Simulation summary

1. MnP-type PdGe in Pnma, (010) surface, 7.1 Å film: DFT-r2SCAN surface energy γ 1.2 J m-2
2. trigonal indium gallium phosphide InGaP2 in P3m1, (11-20) surface plane, film thickness 4.0 Å: PBEsol+D3 (remark: doubtful: it includes the strain energy of another functional's geometry) surface energy γ 0.7 J m-2
3. hexagonal sodium niobium sulfide NaNbS2 in P63/mmc, (10-10) surface plane, film thickness 11.8 Å: DFT-PBE surface energy γ 1.2 J m-2
4. CsI3 in Pnma, (010) surface, 6.8 Å film: SCAN (remark: doubtful: it includes the strain energy of another functional's geometry) surface energy γ 0.1 J m-2